First-principles data

MgY2Se4 (I-4)
functional: PET-OMat-S+D3(BJ) (machine-learned potential)
Hill-averaged shear modulus GH: 3.41 GPa
polycrystalline Young's modulus (Hill): 9.74 GPa
elastic stiffness constant C11: 23.41 GPa
elastic stiffness constant C12: 22.61 GPa
elastic stiffness constant C13: 19.48 GPa
elastic stiffness constant C33: 29.55 GPa

AgPdSn (F-43m, cubic)
functional: PET-OMat-S (machine-learned potential)
Hill-averaged shear modulus GH: 6.32 GPa
polycrystalline Young's modulus (Hill): 18.50 GPa
elastic stiffness constant C11: 92.17 GPa
elastic stiffness constant C12: 78.20 GPa
elastic stiffness constant C44: 5.92 GPa
Poisson's ratio (Voigt–Reuss–Hill average): 0.463

WNi4Al (F-43m)
functional: DFT (r2SCAN)
remark: doubtful
Hill-averaged shear modulus GH: 97.22 GPa
polycrystalline Young's modulus (Hill): 256.7 GPa
elastic stiffness constant C11: 335.4 GPa
elastic stiffness constant C12: 189.0 GPa
elastic stiffness constant C44: 117.6 GPa
largest on-site spin moment: 0.282 μ_B

Ti2AlSi2 (Immm, orthorhombic)
functional: MACE-MPA-0 (machine-learned potential)
Hill-averaged shear modulus GH: 82.70 GPa
polycrystalline Young's modulus (Hill): 211.5 GPa
Poisson's ratio (Voigt–Reuss–Hill average): 0.279
polycrystalline P-wave velocity: 8.197 km s⁻¹
polycrystalline transverse sound velocity: 4.539 km s⁻¹
Debye temperature from elastic constants: 613.2 K

BaNiSi (P213, cubic)
functional: PET-OMat-S (machine-learned potential)
Hill-averaged shear modulus GH: 22.27 GPa
polycrystalline Young's modulus (Hill): 59.35 GPa
elastic stiffness constant C11: 88.03 GPa
elastic stiffness constant C12: 44.75 GPa
elastic stiffness constant C44: 22.69 GPa
Poisson's ratio (Voigt–Reuss–Hill average): 0.333

La4ZnAg2In (R-3m, rhombohedral)
functional: PET-MAD-S 1.6 (machine-learned potential)
Hill-averaged shear modulus GH: 12.69 GPa
polycrystalline Young's modulus (Hill): 35.09 GPa
elastic stiffness constant C11: 71.90 GPa
elastic stiffness constant C12: 46.62 GPa
elastic stiffness constant C13: 33.36 GPa
elastic stiffness constant C33: 79.16 GPa

CoNi5 (Amm2)
functional: EAM (force field)
Hill-averaged shear modulus GH: 72.57 GPa
polycrystalline Young's modulus (Hill): 189.6 GPa
Poisson's ratio (Voigt–Reuss–Hill average): 0.306
polycrystalline P-wave velocity: 5.412 km s⁻¹
polycrystalline transverse sound velocity: 2.861 km s⁻¹
Debye temperature from elastic constants: 428.1 K

MgHgZnTe3 (Imm2, orthorhombic)
functional: SevenNet-l3i5+D3(BJ) (machine-learned potential)
Hill-averaged shear modulus GH: 13.35 GPa
polycrystalline Young's modulus (Hill): 36.19 GPa
Poisson's ratio (Voigt–Reuss–Hill average): 0.355
polycrystalline P-wave velocity: 3.202 km s⁻¹
polycrystalline transverse sound velocity: 1.518 km s⁻¹
Debye temperature from elastic constants: 159.9 K